Simulation summary

We ran rev-vdW-DF2//r2SCAN+rVV10 on AlMe3 adsorbed on fluorinated α-Al2O3(0001), with 5.1 terminal F and 5.1 bridging F per nm² (coverage 0.73 per nm², intact) (remark: not checked against measurements; partly dissociated, with a bond stretched by over 18%; counts from the monomer, though the vapour can be largely dimers; at best metastable, as a reacted form is lower in r2SCAN+rVV10) and found that its adsorption energy (negative if bound) is -1.48 eV.

We ran r2SCAN with HSE06 band edges on Ni(i) in wurtzite ZnO (P63mc) (remark: a lower state may be missing; less sure for a partly filled d or f shell; a charge may not be stable; the host's gap may be too narrow) and found that its E(+/2+) - E_VBM is 2.08 eV, its E_CBM - E(+/2+) is 0.46 eV, its E(0/+) - E_VBM is 2.32 eV and its E_CBM - E(0/+) is 0.23 eV.

When an In atom (bonded to 5 O and 1 H; to 6 O without the defect; 2.00 Å from the defect) at an O vacancy holding two H (charge 0; as two H on metals; the missing O was bonded to 3 In and 1 Zn; nearest metals In at 2.1 Å, In at 2.1 Å, In at 2.1 Å, In at 3.3 Å and In at 3.8 Å) in non-crystalline In–Ga–Zn oxide with [In]:[Ga]:[Zn] = 4:1:1 is calculated with HSE06 on r2SCAN geometries (remark: such values missed their lab check, which had only other elements; a learned potential made the glass; includes a lasting rearrangement of the glass), the ¹¹⁵In quadrupole coupling C_Q (eQV_zz/h) is -124 MHz.

When a short-circuited Fe(001)/BaTiO3(001)/Fe(001) capacitor with a tetragonal P4mm film (17 cation planes thick, ending in TiO2, bcc Fe strained to fit the film, abrupt single-domain model) is calculated with r2SCAN+rVV10 (remark: the same calculation in HSE06 missed its lab check; carriers spilled into the film in r2SCAN+rVV10, so barriers and fields reflect a pinned band edge, not the interface), the Φn (P pointing away from the interface) is 0.07 eV, the electron injection barrier at the electrode to which the polarization points is -0.19 eV, the Φp (P pointing away from the interface) is 2.15 eV and the Schottky barrier for holes ΦBp (P toward the contact) is 2.41 eV.

When one Mn atom on free-standing monolayer 1T-PtSe2 with two Se vacancies, one in each face and as close as they can be is calculated with rev-vdW-DF2 on r2SCAN+rVV10 geometries (remark: the same calculation in r2SCAN+rVV10 missed its lab check; a lower state that displaces an atom of the sheet isn't counted), the binding energy at the most stable site, relative to the free atom (positive = bound) is 4.03 eV and the energy at the most stable site relative to an adatom on the pristine sheet is -2.12 eV.

We ran HSE06 on r2SCAN+rVV10 geometries on HfO2 with the monoclinic P21/c structure and 6.25% cationic substitution by Si (clamped to the polar phase's (001) plane at +2% biaxial strain, in its own lowest orientation, one quasi-random Hf30Si2O64 cell) (remark: not checked against measurements) and found that its theoretical electronic band gap (counting any defect levels) is 5.9 eV.

When a Zn atom (bonded to 4 O; 3.39 Å from the defect) at an O vacancy (charge 0; the missing O was bonded to 4 Zn; nearest metals Zn at 1.6 Å, Zn at 1.7 Å, Zn at 1.8 Å, Zn at 1.9 Å and Zn at 2.7 Å) in non-crystalline In–Ga–Zn oxide with [In]:[Ga]:[Zn] = 1:3:6 is calculated with HSE06 on r2SCAN geometries (remark: such values missed their lab check; a learned potential made the glass), the nuclear quadrupole coupling constant C_Q of ⁶⁷Zn is 22.6 MHz.

When host O atom near the interface of a-Al2O3 on a-InGaZn4O7 (0.2 Å into the amorphous Al2O3 from interface 1, total charge +1, reaction: O-H → H on another O, sought towards the channel's middle) is calculated with HISS (remark: one path at one site in one model; the reactants have a lower arrangement; not checked against measurements), the forward activation energy is 1.10 eV and the total-energy change from initial to final state is -0.28 eV.

We ran DFT (r2SCAN) on a hydroxyl's O at interstitial H (charge -1; with two electrons trapped on metals) in amorphous In-Ga-Zn oxide (In:Ga:Zn = 2:1:1) (remark: such values missed their lab check; a learned potential made the glass; most sites may ionize in a larger cell; some sites aren't minima in HSE06; most sites include a lasting rearrangement of the glass; most sites are probably less stable than at charge +1) and found that its unsigned ¹⁷O QCC (C_Q), avg. of the 4 O(1 In, 1 Ga) sites is 5.46 MHz, its size of the quadrupole coupling C_Q of ¹⁷O (mean over the 3 sites where it's bonded to 1 In, 1 Ga and 1 Zn) is 5.72 MHz and its unsigned ¹⁷O QCC (C_Q), avg. of the 3 O(1 In, 2 Zn) sites is 4.05 MHz.

We ran LAK on r2SCAN geometries on a Ga atom (neighbours O at 1.85, 1.85, 1.88 and 1.88 Å; nearest metal Ga at 3.02 Å; 2.41 Å from the defect) at an O vacancy holding two H (charge +1; as two H on metals; the missing O was bonded to 3 Ga and 1 Zn; nearest metals Ga at 1.8 Å, Ga at 2.0 Å, Ga at 2.4 Å, Zn at 2.5 Å and Ga at 3.5 Å) in non-crystalline In–Ga–Zn oxide with [In]:[Ga]:[Zn] = 1:4:1 (remark: a learned potential made the glass; the structure isn't a minimum in HSE06; the isotropic part lacks core polarization; this form is never the stable one in HSE06) and found that its ⁶⁹Ga isotropic hyperfine coupling constant is -19.2 MHz, its principal ⁶⁹Ga hyperfine coupling constant of smallest magnitude is -18.6 MHz, its ⁶⁹Ga hyperfine principal value (intermediate in magnitude) is -19.3 MHz and its principal value of A(⁶⁹Ga) with the largest magnitude is -19.7 MHz.

We ran B2GP-PLYP-D3(BJ)//ωB97X-D3(BJ) on the gas-phase dissociative electron attachment e⁻ + ZnEt(NMe2) → Zn(NMe2) + C2H5⁻ (remark: not checked against measurements) and found that its thermodynamic threshold energy at 0 K is 3.25 eV.

When a C atom (in a molecule with no bond to the surface; bonded to 3 H and C; one of 4 alike) of intact adsorbed Si(OEt)4 on amorphous SiO2 with 4.1 Si-CH3 per nm² (coverage 0.69 per nm²) is calculated with r2SCAN ΔSCF on r2SCAN+rVV10 geometries (remark: its lab check passed, but had no case like this; one small patch, and a learned potential made the glass), the C 1s core-level binding energy (CLBE, from the surface's pre-adsorption vacuum level, aligned to one measured peak) is 289.31 eV.

We ran HISS on N on Si's site in beta-Si3N4 (P63/m) (net spin 1 μB at charge -4 and 0 μB at charge -5) (remark: one charge is never the lowest (negative U); the same atoms are lower as another defect; an unsure charge correction; this method missed its lab check) and found that its E(5−/4−) - E_VBM is 5.30 eV and its E_CBM - E(5−/4−) is 1.33 eV.

We ran ωB97M-V/SMD//B3LYP-D4 on the Hf(OH)3-NHHf(OH)3 + H3PO4 reaction in water (Hf–N cleavage, cluster model of an oxidized Hf nitride surface) (3 further explicit waters, etchant at 1 mol/L, a path on which the metal first binds the new group) (remark: this method missed its lab check; rough, as its top isn't a saddle; the metal has fewer neighbors than in many solids, so may react far more easily than its film; the metal may hold too few waters; ωB97M-V's barriers on metals are below measured ones; forms with a further bridge, which can be much lower, were left out) and found that its gas-phase electronic contribution to the activation free energy at 25 °C is 93.8 kJ/mol, its continuum solvation contribution to the Gibbs energy of activation at 25 °C is -19.1 kJ/mol, its zero-point correction to the Gibbs free energy barrier at 25 °C is -7.0 kJ/mol, its thermal enthalpy contribution to the Gibbs free energy of activation at 25 °C is 0.5 kJ/mol and its entropic contribution (−TΔS‡) to the Gibbs free energy of activation at 25 °C is -0.8 kJ/mol.

When an O atom (bonded to 3 In and 1 Zn; to 3 In without the defect; 2.52 Å from the defect) at an O vacancy (charge +2; the missing O was bonded to 3 In and 1 Zn; nearest metals Zn at 2.1 Å, In at 2.5 Å, In at 2.8 Å, In at 2.9 Å and Zn at 3.2 Å) in non-crystalline In–Ga–Zn oxide with [In]:[Ga]:[Zn] = 5:1:3 is calculated with LAK on r2SCAN geometries (remark: such values missed their lab check; a learned potential made the glass; includes a lasting rearrangement of the glass), the ¹⁷O C_Q is 3.00 MHz.

When a C atom (bonded to 3 H, and to Al and 2 Ni of the surface) of intact adsorbed CH3 on bare, unpassivated (110) NiAl (coverage 1.08 per nm²) is calculated with r2SCAN on r2SCAN+rVV10 geometries, the ground-state q_Bader(C) is -0.71 e, the final-state partial charge on C from Bader analysis, including the charge of the core hole is -1.35 e and the extra electrons in the adsorbate's Bader volumes with the core hole relative to the ground state (overestimate of charge transfer) is 0.51.

When the Va(C)–F(C) pair in 4H-SiC (4H polytype, charge +2, spin 1/2, on the quasi-cubic site of C and the quasi-cubic site of C, about C1 symmetry, nucleus: Si with 3 C at 1.87 to 1.90 Å and 1 Si at 2.65 Å, with the most spin) is calculated with r2SCAN on HSE06 geometries (remark: the isotropic part lacks core polarization), the ²⁹Si isotropic hf coupling (Axx + Ayy + Azz)/3 is -263 MHz and the ²⁹Si anisotropic HFCC A_aniso (A∥ = A_iso + 2A_aniso) is -33.2 MHz.

We ran r2SCAN+rVV10 on the reaction SnH4(g) → SnH3* + H* (dissociative adsorption) at the two atoms of one dimer (bare Si and bare Si) on otherwise Cl-terminated Si(001)-(2×1) (2.36 nm² cell) (remark: this method missed its lab check on barriers) and found that its activation energy from the adsorbed state is 0.01 eV, its energy of the transition state with respect to the infinitely separated reactants is -0.90 eV and its reverse activation barrier Ea,r is 1.86 eV.

When tetrakis(dimethylamido)hafnium adsorbed on a full inhibitor layer of acetylacetone (enol) (bound by Hacac → C5H7O2* + ½ H2; 3.4 per nm²) on pristine (100) surface of TiN (1.78 nm² cell) is calculated with rev-vdW-DF2//r2SCAN+rVV10 (remark: not checked against measurements; its electronic state is in doubt), the adsorption energy for molecular (undissociated) adsorption, negative if favorable is -0.60 eV.

When Mg-doped tetragonal (P42/nmc) HfO2 with Mg on 6.25% of cation sites and compensating vacancies on 3.12% of O sites (clamped to the polar phase's (001) plane at 0% biaxial strain, in its own lowest orientation, one quasi-random Hf30Mg2O62 cell) is calculated with HSE06 on r2SCAN+rVV10 geometries (remark: not checked against measurements; the tetragonal cell is distorted, and is tetragonal only on average), the theoretical electronic band gap (counting any defect levels) is 6.0 eV.

We ran r2SCAN + Boltzmann transport with a constant mean free path on PtIn (C2/m) (r2SCAN structure, axes b < c < a) (remark: this method missed its lab check; the bands' parts of the mean Hall coefficient nearly cancel, so unequal scattering could change even its sign; so anisotropic that a polycrystal's value can lie far from the mean) and found that its orientation-averaged normal Hall coefficient at 295 K (low field, negative for n-type conduction) is 0.086 ×10⁻¹⁰ m³/C.

When an O atom (bonded to 2 Ga and 1 Zn; 2.88 Å from the defect) at interstitial H (charge -1; as a hydroxyl; nearest metals Zn at 2.6 Å, Zn at 2.6 Å, In at 2.7 Å, Ga at 2.8 Å and Ga at 3.1 Å) in InGaZnO4 (amorphous, low density, 4.75 g/cm³) is calculated with DFT (r2SCAN) (remark: not checked against measurements; a learned potential made the glass; metals trap two of the electrons, and in HSE06 such forms are almost never as stable as charge +1; without the cell's charged background, about 0.2 eV higher per unit of positive charge; with the core hole its sign may differ), the initial-state O 1s core-level binding energy shift relative to the O average in the defect-free film is -0.21 eV and the change in the atom's initial-state O 1s binding energy on introducing the defect is 0.07 eV.

When the reaction SiH3* → SiH2* + H* (decomposition of an adsorbed fragment; the group's H moves to a surface Si atom that is three or more bonds from its site, and its Si atom bonds to a surface Si atom that is bonded to its site) at the two atoms of one dimer (Si-SiH3 and Si-H) on otherwise clean Si(001)-(2×1) with one subsurface Ge atom directly below the reaction site (2.36 nm² cell) is calculated with rev-vdW-DF2//r2SCAN+rVV10 (remark: r2SCAN+rVV10 missed its lab check on barriers; a bare dimer is flat rather than buckled in some state; a spin crossing wasn't calculated; a structure isn't fully relaxed), the activation energy Ea is 1.04 eV.

When a shorted MIM capacitor with a wurtzite AlN(0001) dielectric and Pt(111) electrodes (16 cation planes thick, fcc Pt strained to fit the film, abrupt single-domain model, planes counted from the interface that the polarization points away from) is calculated with r2SCAN+rVV10 (remark: not checked against measurements; an electrode reconstructed), the electronic density of states D(EF) in cation layer 7 is 3e-08 per eV per cation, the electronic density of states D(EF) in cation layer 8 is 3.2e-08 per eV per cation, the electronic density of states D(EF) in cation layer 9 is 1.4e-07 per eV per cation, the electronic density of states D(EF) in cation layer 10 is 6.5e-07 per eV per cation, the electronic density of states D(EF) in cation layer 11 is 3.1e-06 per eV per cation and the electronic density of states D(EF) in cation layer 12 is 1.7e-05 per eV per cation.